First-principles data

## SiO2(101) surface (α-cristobalite) bearing 4.9 OH/nm² as single silanols, reaction O-Mn(EtCp)* + H2S → O-Mn(SH)* + EtCpH (co-reactant's ligand exchange; following O-H* + Mn(EtCp)2 → O-Mn(EtCp)* + EtCpH; the grafted Mn is bonded to one O and one OH of the surface), 1.63 nm² slab cell
RPBE//r²SCAN+rVV10 results
remark: r2SCAN+rVV10 missed its lab check on barriers
activation barrier (from the adsorbed state): 0.44 eV
transition-state energy (relative to the separated reactants): 0.32 eV
reverse barrier (from the adsorbed products): 0.67 eV
overall barrier (largest rise from any state to a later one, desorption included): 0.44 eV